optB86b-vdW gives WTlOIBr3 [Cm] (remark: doubtful: it includes the strain energy of another functional's geometry) a heat of formation of -1.12 eV per atom.
r2SCAN+SOC predicts that SrMgAuSi2 [F222] has a D(E) averaged from about 0.4 eV below to about 0.4 eV above E_F of 0.225 states/eV per atom.